With HSE, we obtain for the (100) surface of InGa3AlP5 (Imm2) (3.9 Å film) an electron affinity of 3.48 eV.

Calculations on a (110)-oriented KNa2Sb surface (Fm-3m) (5.4 Å slab) with MACE-MPA-0 (machine-learned potential) yield a specific surface energy of 0.25 J/m^2.

With HSE, we obtain for a (10-10)-oriented V3Mo2Cr4 surface (P-3m1) (14.4 Å slab) a calculated bandgap of 0.00 eV.

Calculations on Mn6Fe3Co2Ni (Cm) with GGA-PBEsol yield a D(E) averaged from about 0.4 eV below to about 0.4 eV above EF of 1.322 states/eV per atom and an excess enthalpy over a mechanical mixture of Cm Mn2FeNi and Cm Mn2FeCo of 0.286 meV/atom.

Calculations on the neutral phosphorus vacancy (V_{P}) (next to 1 Al and 3 In) in In2AlP3 (C222) (24-atom supercell, elemental reference states) with SevenNet-l3i5 (machine-learned potential) yield an energy of formation of 2.50 eV.

With r²SCAN, we obtain for a neutral Mg-on-Al antisite in Mg3RhAl3Si2 (P31m) (54-atom cell) an average nearest-neighbor outward relaxation at the defect site of 0.032 Å and a maximum host-atom displacement Δr_max of 0.104 Å.

With GGA-PBEsol, we obtain for V2Pd2C (R-3m) a volume per atom of 12.1 A^3/atom.

Calculations on selenium substituting for phosphorus (Se_{P}) (next to 3 Hf and 3 Zr) in ordered Hf0.25Zr0.75Sb0.5P0.5 (P3m1) (substituted fraction x = 1/8) with GGA-PBEsol yield a D(E) averaged from about 0.4 eV below to about 0.4 eV above EF of 0.275 states/eV per atom.